crystal; symmetry; case; functional; remark; result; lab value
rhombohedral As₃ScSe₆; R3m; -; rVV10; -; calculated bandgap energy 0.5 eV; -
monoclinic Al₃AsCd₃Sb₂Se₃; Cm; -; rSCAN; -; directionally averaged hole effective mass (harmonic mean) 0.223 m_e; -
trigonal Ru₃Sb₂; P3̄m1; -; DFT (PBEsol); -; E_form 0.2 eV atom⁻¹; -
monoclinic Ca₃Ga₂Pt₄Sr; C2; -; r2SCAN+SOC; -; atomic volume 22 Å3/atom; -
monoclinic ordered Al₀.₅Ga₀.₅N; Cm; -; DFT (r2SCAN); -; B0 204 GPa; -
trigonal As₆GaIn₅; P31m; using the In₅GaP₆ cell parameters; DFT (r2SCAN); -; calculated smallest direct gap 0.776 eV; -
trigonal As₄CaMg₅; P3̄m1; (101̄0)-plane biaxial strain: -4.5%, cell clamped out of plane; DFT (PBEsol); without LO-TO splitting; highest-frequency Γ mode without LO–TO splitting 314 cm-1; -
orthorhombic AgAs₄Li₃Sr₄; Imm2; -; DFT (LDA); doubtful: it includes the strain energy of another functional's geometry; E_form -1.0 eV atom⁻¹; -
orthorhombic BeSe₃Te₂Zn₄; Imm2; -1.5% [010] uniaxial strain; DFT (r2SCAN); -; "minimum optical phonon frequency ω_min at the Γ point (imaginary modes negative) 47.09 cm-1; average high-frequency dielectric constant 6.854; orientationally averaged refractive index in the long-wavelength limit 2.618"; -
tetragonal Au₄Ti; I4/m; +1.5% [100] uniaxial strain; DFT (r2SCAN); -; "cell length c 3.931 Å; crystallographic density Dx 16.32 g cm⁻³; average nearest-neighbour interatomic distance 2.803 Å; shortest center-to-vertex distance in the Au coordination polyhedron 2.784 Å; maximum first-shell bond length around gold 3.085 Å; mean lateral strain ε_lat -0.607 %"; unstrained Au4Ti (D1a, I4/m): a = 6.46, c = 3.975 Å
cubic CLiTl; F4̄3m; -; PBEsol+D3(BJ); -; calculated bandgap energy 0.0 eV; -
trigonal BeSeTeZn; P3m1; at a pressure of 1.5 GPa; DFT (PBEsol); -; atomic volume 22 Å3/atom; -
orthorhombic HgSe₃Te₂Zn₄; Imm2; -; DFT (PBEsol); -; E_form -0.5 eV atom⁻¹; -
trigonal Al₂AsGa₂P₃; P3m1; -; DFT (LDA); -; calculated smallest direct gap 1.149 eV; -
tetragonal NiO₂Pd; I4₁22; -; r2SCAN+rVV10; -; average DOS within approximately ±0.4 eV of the Fermi level 0.366 states/eV per atom; -
Fe3Si; I4/mmm; -; HSE12s; doubtful: it relaxed to a cell whose proportions differ from the given one's by over 8%; calculated bandgap energy 0.0 eV; Fe3Si (Fm-3m): band gap 0 eV (metallic, no gap)